DFT results

| Crystal | Case | Theory | Remark | Result |
|---|---|---|---|---|
| Ru(0001), with a quarter layer of O in hcp hollows (2×2) | etch step *Ru + *OH + HBr(g) → *Ru-Br + H2O(g) (HBr turning OH into H2O; once the site has reacted with 1 HBr), 1.01 nm² slab cell | r2SCAN+rVV10 | not checked against measurements; a barrierless path may exist; a higher saddle may lie on the way; a lower path may exist; the reference surface relaxed to a lower form; the saddle covers only a later part of the step; the saddle covers only part of the step; the saddle may be that of another motion | reverse activation energy from the adsorbed products 0.26 eV |
| amorphous SiO₂ surface bearing 4.1 OH groups per nm² | reaction O-H* + O-Zr(NMe2)3* → (O)2Zr(NMe2)2* + HNMe2 (later ligand exchange; following O-H* + Zr(NMe2)4 → O-Zr(NMe2)3* + HNMe2; the grafted Zr is bonded to one O of the surface), in-plane supercell area 1.45 nm² | rev-vdW-DF2//r2SCAN+rVV10 | r2SCAN+rVV10 missed its lab check on barriers; may be largely strain; one patch of a glass that a learned potential made; other bonds change too | reverse activation energy from the adsorbed products 1.78 eV; effective energy barrier including the desorption step (largest climb from any state to any later state) 0.73 eV |
| clean α-Al₂O₃(0001) | etch step (*F)2(*O)3AlF → the surface without it + AlF3(g) (AlF3 leaving; once the site has reacted with 3 HF), 1.37 nm² slab cell | HSE06-D3(BJ)//r2SCAN+rVV10 | not checked against measurements; it's only for a move to another site; other bonds change too; the saddle may be that of another motion | reverse activation energy from the adsorbed products 2.55 eV; overall activation barrier including product desorption (maximum energy increase from any state to a subsequent one) 5.97 eV |
| H/Si₀.₅Ge₀.₅(100)-(2×1) at a coverage of one H on each dimer atom | etch step (*Ge)(*GeH)(*Si)SiF + HF(g) + H2O(g) → (*GeH)(*Si)SiF2 + *GeH + H2O(g) (HF breaking the Si-Ge back bond, with H2O as the proton's relay), scission of the 2.39 Å bond at the Si center initially coordinated by one F (1.61 Å), one Si (2.36 Å) and two Ge (2.39, 2.46 Å), 1.22 nm² cell | r2SCAN+rVV10 | this method missed its lab check on barriers; a higher saddle may lie on the way; one random arrangement of the alloy; the saddle covers only a later part of the step; the saddle covers only part of the step | reverse activation energy relative to the adsorbed products 1.19 eV |
| Si• with Ge, O and Si back bonds near the interface of HfO₂/SiO₂ on Si₀.₇₅Ge₀.₂₅(001) coherently strained to Si | 0.6 Å into the Si0.75Ge0.25 from interface 1, the upper (001) face of Si0.75Ge0.25 against SiO2, total charge 0, reaction: Si• + NH3 → Si-NH2 + H | RPBE | one path at one site in one model; the bonds that change differ from those named; the released atom ends up bonded, not free; the products have a lower arrangement; not checked against measurements | activation energy for the reverse reaction, Ea,r 0.11 eV |
| an O vacancy near the interface of amorphous Al2O3 on amorphous InGa3Zn2O8 | 1.1 Å into the amorphous InGa3Zn2O8 from interface 1, total charge +2, reaction: H in the O vacancy + H on a nearby anion → the vacancy + H2 | HSE | one path at one site in one model; not checked against measurements | activation energy for the reverse reaction, Ea,r 0.62 eV |
| a regular O atom near the interface of amorphous Al2O3 on amorphous InGaZnO4 | 3.9 Å into the amorphous InGaZnO4 from interface 2, total charge +1, reaction: O-H → H on another O, sought towards the channel's middle | HISS | one path at one site in one model; may include a change elsewhere in the stack; the products have a lower arrangement; not checked against measurements | activation energy for the reverse reaction, Ea,r 0.82 eV |
| near-interface Si dangling bond with three N back-bonds at Si₃N₄ on both polar faces of GaN | 5.1 Å into the amorphous Si3N4 from interface 2, the N face, (000-1), of GaN against Si3N4, total charge 0, reaction: Si• + HF → Si-F + H | r2SCAN+rVV10 | one path at one site in one model; a higher saddle may be missing; more than one step, with one saddle converged; not checked against measurements | activation energy for the reverse reaction, Ea,r 0.51 eV |
| a Si dangling bond (backed by three C) near the interface of Al2O3 on 4H-SiC(0001) | 0.9 Å into the 4H-SiC from interface 1, the Si face, (0001), of 4H-SiC against Al2O3, total charge +1, reaction: among the atoms of Si-H + H in a bond of the channel, a step that breaks C-H, Si-H and Al-O and forms O-H | HISS | one path at one site in one model; a more direct path may be much lower; an end point may not be fully relaxed; more than one step, with one saddle converged; the path dips below its end; not checked against measurements | activation energy for the reverse reaction, Ea,r 1.78 eV |
| dangling bond on a silicon atom with two nitrogen and one oxygen nearest neighbors, in the vicinity of the Si₄O₅N₂/Si(001) interface | 4.1 Å into the amorphous Si4O5N2 from interface 1, total charge 0, reaction: Si-H + HF → Si-F + H2 | HSE | one path at one site in one model; an end point may not be fully relaxed; more than one step, with one saddle converged; the path dips below its end; the products have a lower arrangement; not checked against measurements | activation energy for the reverse reaction, Ea,r 1.85 eV |
| (2×1) Si(100) with F on every dimer atom, one each | etch step (*Ge)2SiF2 + F(g) → (*Ge)SiF3 + *Ge• (F• breaking the Si-Ge back bond, from the Si side; once the site has reacted with 1 F2; Ge in place of three of the site's Si neighbours), 1.18 nm² slab cell | RPBE//r2SCAN+rVV10 | r2SCAN+rVV10 missed its lab check on barriers; a barrierless path may exist; its electronic state is in doubt; semilocal DFT tends to lower or remove radicals' barriers; the path was followed in a higher electronic state; the saddle covers only a later part of the step; the saddle covers only part of the step | backward reaction barrier 0.72 eV |
| regular Si-O bond near the a-SiO₂/a-InGaZnO₄ interface | 0.1 Å into the amorphous InGaZnO4 from interface 2, total charge 0, reaction: Si-O + H2 → Si-H + H-O | HISS | one path at one site in one model; an end point may not be fully relaxed; more than one step, with one saddle converged; the path dips below its end; the products have a lower arrangement; not checked against measurements | activation energy for the reverse reaction, Ea,r 0.52 eV |
| β-Si3N4(0001) with 6.0 NH2 and 6.0 NH per nm² | etch step (*N)2(*NH)SiF + HCl(g) + NH3(g) → (*N)2SiClF···*NH2 + NH3(g) (HCl adding across the Si-N back bond (to *NH), with NH3 as the proton's relay), 1.50 nm² cell | rev-vdW-DF2//r2SCAN+rVV10 | r2SCAN+rVV10 missed its lab check on barriers; a higher saddle may lie on the way; the saddle covers only a later part of the step; the saddle covers only part of the step | back-reaction barrier from an intermediate 1.70 eV |
| bare InP(110) surface | reaction CBr4(g) → CBr3* + Br* (dissociative adsorption; CBr3 goes to the P atom and Br to the In atom) at two top atoms that surface each other across a trough (bare In and bare P), in-plane supercell area 1.47 nm² | rev-vdW-DF2//r2SCAN+rVV10 | r2SCAN+rVV10 missed its lab check on barriers; its electronic state is in doubt; other bonds change too | backward reaction barrier 1.70 eV |
| rutile TiO₂(110) slab chlorinated to 2.6 terminal Cl and 2.6 bridging Cl per square nanometer | etch step *TiCl2 + *O + HF(g) + H2O(g) → *TiCl2-F + *O-H + H2O(g) (HF splitting its H-F bond over TiCl2 and O, with H2O as the proton's relay), site with one Ti having initial d(Ti–O) = 1.83, 1.84, 1.96, 2.01 Å and d(Ti–Cl) = 2.47, 2.50 Å, cell area 1.15 nm² | HSE06-D3(BJ)//r2SCAN+rVV10 | not checked against measurements; a barrierless path may exist; a higher saddle may lie on the way; includes the strain of a crowded layer; other bonds change too; sensitive to the slab's thickness; the barrier may be largely the molecule's release from another site; the product isn't quite the equation's; the saddle covers only a later part of the step; the saddle covers only part of the step | reverse activation energy from the adsorbed products 0.30 eV |
| SiO₂ on biaxially strained Si₀.₇₅Ge₀.₂₅(001) (in-plane lattice constant of Si) | Si dangling bond (backed by two Si and one Ge, a model of the Pb1 centre) near the interface, 1.0 Å into the Si0.75Ge0.25 from interface 1, total charge 0, reaction: Si-H + HF → Si-F + H2 | r2SCAN+rVV10 | one path at one site in one model; the products have a lower arrangement; not checked against measurements | activation energy for the reverse reaction, Ea,r 1.49 eV |